Computed values

We ran r²SCAN+U shifted to the HSE06 gap on the lithium actinium uranium fluoride Li2AcUF8 in I-4, tetragonal and found that its onset of direct absorption at 1 per μm is 3.37 eV, its theoretical onset above band gap is 0.47 eV, its onset of direct absorption at 10 per μm is 4.02 eV, its direct absorption at 589 nm is 0.00 per μm and its efficiency of an ideal solar cell 0.5 μm thick by direct absorption is 1.1 %.